DFT results

| Formula | Space group | Theory | Result |
|---|---|---|---|
| monoclinic C<sub>11</sub>H<sub>6</sub>O<sub>3</sub> | C2/c | r²SCAN+rVV10 | C 2p orbital occupancy per atom 2.6; mean energy of the filled carbon 2p states measured from the valence band edge -5.20 eV; H 1s orbital occupancy per atom 0.7; mean energy of the filled hydrogen 1s states measured from the valence band edge -6.10 eV; O 2p orbital occupancy per atom 4.2; mean energy of the filled oxygen 2p states measured from the valence band edge -4.85 eV |
| triclinic C<sub>23</sub>H<sub>32</sub>N<sub>4</sub> | P1 | r²SCAN+rVV10 | Pugh's ratio B/G 2.03; longitudinal elastic wave velocity (v<sub>l</sub>) 3.80 km/s; v<sub>t</sub> 2.07 km/s; average elastic wave velocity v<sub>m</sub> 2.31 km/s; characteristic Debye temperature Θ 339 K; glass limit of κ<sub>lat</sub> 1.1 W/m-K |